Computed values

Co3NiSi8 (P4/mmm), bismuth dopant on a silicon site (next to 2 Co and 2 Ni), 1 in 32
functional: r2SCAN+SOC
density of states within about 0.4 eV of the Fermi level: 0.253 states/eV per atom